Computed values

Crystal & Symmetry & Method & Result \\
\hline
BaCaB2O5 & P21/c & DFT (r2SCAN) & mean Ba Bader volume 24.7 Å³; mean Ca Bader volume 12.0 Å³; mean B Bader volume 1.7 Å³; mean O Bader volume 16.7 Å³ \\
ScCuAl5 & P4/mmm & DFT (r2SCAN) & ωp 5.21 eV; square root of the mean-square Fermi velocity 7.66 ×10⁵ m/s; ρ0 × λ 15.4 ×10⁻¹⁶ Ω m²; minimum unscreened plasma frequency 4.06 eV; maximum Drude plasma frequency 5.70 eV; resistivity–mean free path product along the best axis 13.5 ×10⁻¹⁶ Ω m² \\
FrAgGeO3 & C2/m & DFT (r2SCAN) & electron effective mass at 11° from c* 0.42 m0; electron effective mass along the b axis 0.58 m0; me* (11° from [100]) 0.74 m0 \\
C10H8Br2Cl2CuN2 & P21/c & hybrid DFT (HSE06) & calculated minimum direct energy gap 3.70 eV \\
monoclinic FePO4·2H2O & - & r2SCAN+U & O 2p orbital occupancy per atom 5.1; oxygen 2p band centre (filled states only, valence band top at zero) -2.99 eV \\
Sr2SnAsP & P21/m & r2SCAN+rVV10 shifted to the HSE06 gap & calculated absorption threshold measured from the band-gap energy 0.38 eV; lowest photon energy with direct absorption coefficient α_dir ≥ 10 μm⁻¹ 2.07 eV; direct-transition absorption coefficient α(589 nm) 11 per μm; theoretical maximum power conversion efficiency of a 0.5 μm thick solar cell from direct absorption 17.3 % \\
Fe5Sn & P-3m1 & DFT (r2SCAN) & Fe 3d orbital occupancy per atom 6.8; barycentre of the filled part of the Fe 3d band referenced to the Fermi energy -2.61 eV; Sn 5s orbital occupancy per atom 1.4; barycentre of the filled part of the Sn 5s band referenced to the Fermi energy -8.86 eV; Sn 5p orbital occupancy per atom 3.4; barycentre of the filled part of the Sn 5p band referenced to the Fermi energy -4.30 eV \\
Sc2MnPt9 & P4/mmm & DFT (r2SCAN) & dNN(Mn–Pt) 2.77 Å; minimum Pt–Pt interatomic distance 2.77 Å; dNN(Sc–Pt) 2.80 Å \\
CrPd12Pt3 & P4/mmm & DFT (r2SCAN) & magnitude of the Cr spin magnetic moment with spin-orbit coupling 3.26 μB; magnitude of the Pt spin magnetic moment with spin-orbit coupling 0.20 μB; total ms (with SOC) 1.06 μB per formula unit \\
NaNiPdO4 & Imma & r2SCAN+U shifted to the HSE06 gap & n∞ 2.49; high-frequency relative permittivity 6.22; n(589 nm) 2.78; optical birefringence (λ → ∞) 0.254; optical anisotropy Δn (589 nm) 0.255; lowest photon energy with direct absorption coefficient α_dir ≥ 1 μm⁻¹ 2.30 eV \\
ScCo2Al & Fm-3m & DFT (r2SCAN) & imaginary part of the interband dielectric function at 3 eV 13; imaginary part of the interband dielectric function at 5 eV 12 \\
Cs2TeSe4 & C2/m & r2SCAN+rVV10 & volume 35.1 A^3/atom \\
HfRh5Al4 & P4/mmm & DFT (r2SCAN) & reflectance at 450 nm 44 %; reflectance at 550 nm 49 %; reflectance at 633 nm 55 %; reflectance at 650 nm 56 % \\
SrScGa2Al2 & P-3m1 & DFT (r2SCAN) & enthalpy of formation -0.47 eV per atom \\
AcMgON & Pca21 & hybrid DFT (HSE06) & calculated bandgap 2.13 eV \\
Ti4PS5 & C2/m & DFT (r2SCAN) & elastic stiffness C11 206 GPa; elastic stiffness C12 31.4 GPa; elastic stiffness C13 24.0 GPa; elastic stiffness C22 185 GPa; elastic stiffness C23 53.6 GPa; elastic stiffness C33 134 GPa \\